Computed values

Cd as a dilute alloying solute in monoclinic Mo5C2 (C2/c, #15) was studied in DFT-PBEsol, where its heat of solution of Cd on Mo's site equals 1.99 eV, its heat of solution of Cd on Mo's site at saturation equals 1.99 eV and its change of volume by one atom of Cd on Mo's site equals 4.1 Å³.